| compound | system | functional | remark | Cl-Al separation at the saddle point (bond formed in the reaction) [Å] | Ti-F separation at the saddle point (bond formed in the reaction) [Å] | Ti-Cl separation at the saddle point (bond broken in the reaction) [Å] | lower bound on the imaginary frequency of the transition state [cm⁻¹] |
|---|---|---|---|---|---|---|---|
| fivefold-coordinated site on the α-AlF₃ (011̄2) surface | ligand transfer F* + TiCl4 → Cl* + TiFCl3, which hands Cl to a top Al atom (originally bonded to 5 F), 1.92 nm² supercell | r2SCAN+rVV10 | the saddle may be that of another motion | 2.17 | 1.87 | 4.35 | 19 |